Q: What does LDA give for a sheet of Sb2SeTe2 (R-3m) (2 layers)?
A: The CBM depth below vacuum is 4.97 eV.

Task: estimate the PBEsol result for Al$_{3}$P$_{2}$As (11$\bar{2}$0) (P3m1, #156) (9.8 Å thick).
Answer: mean distance to the closest neighbouring atom 2.360 Å, film thickness (nucleus to nucleus) 8.509 Å and minimum distance between any two atoms 2.317 Å

Q: What does PET-MAD-S 1.6+D3(BJ) (machine-learned potential) give for MoW$_{2}$SiGe$_{5}$ (C2, #5)?
A: The incompressibility is 183 GPa.

Q: What does r2SCAN give for L10 FeNi (remark: doubtful: it includes the strain energy of another functional's geometry)?
A: The E$_{f}$ is -0.09 eV per atom.

Task: estimate the PBE result for Ni$_{3}$Fe$_{4}$ (110) (C2/m, #12) (11.8 Å thick).
Answer: theoretical energy gap 0.00 eV

Task: estimate the r2SCAN result for In (Im-3m) (remark: doubtful).
Answer: electronic density of states near the Fermi level (within about 0.4 eV) 0.483 states/eV per atom

Q: What does optB88-vdW give for YLaN$_{2}$ (P4/mmm, #123) (remark: doubtful: it includes the strain energy of another functional's geometry)?
A: The mixing energy relative to LaN and YN in the Fm$\bar{3}$m structure is 99.42 meV per atom.

Q: What does PBEsol give for WAs2 (C2/m)?
A: The minimum distance between any two atoms is 2.437 Å.

Q: What does PBEsol give for a film with its surfaces parallel to the (110) planes of CoCr (approx. thickness: 9 Å, orientation: {100} (parent cubic basis))?
A: The electronic density of states near the Fermi level (within about 0.2 eV) is 1.309 states/eV per atom.

Task: estimate the PBE result for an Al-on-Sc substitution in B1 ScN (1/16 substitution).
Answer: substitution energy E$_{sub}$ 2.31 eV

Task: estimate the LDA result for alpha-PtO2 (P-3m1).
Answer: atomic volume 11.1 Å³/atom

Q: What does PBE give for ordered Si$_{0.5}$Sn$_{0.5}$ (F$\bar{4}$3m, #216)?
A: The theoretical minimum direct band gap is 0.684 eV.

Q: What does PBEsol give for NiZrSi$_{2}$ (Pmn2$_{1}$, #31)?
A: The electronic density of states near the Fermi level (within about 0.2 eV) is 0.295 states/eV per atom.

Task: estimate the LDA result for an atomically thin sheet of ordered PtS$_{0.5}$Se$_{1.5}$ (Pm, #6) (2-layer-thick film) (remark: doubtful).
Answer: CBM depth below vacuum 4.72 eV

Q: What does HSE06 give for In$_{3}$P$_{2}$Sb (11$\bar{2}$0) (P3m1, #156) (6.6 Å thick)?
A: The CBM depth below vacuum is 4.25 eV.

Task: estimate the TPSS result for rock-salt RbH (110) (Fm$\bar{3}$m, #225) (4.2 Å thick) (remark: doubtful: it includes the strain energy of another functional's geometry).
Answer: γ$_{surf}$ 0.20 J/m2